Computed values

Within r2SCAN+rVV10, monolayer Bi2Te3 on Ti(11-20) (remark: the sheet didn't stay whole) is found to have an unrelaxed work of adhesion of 4.53 J m⁻², an interlayer spacing at the contact of 1.31 angstrom, a WF of the contact of 3.36 eV and a ΔE_vac on adding the sheet of 1.18 eV.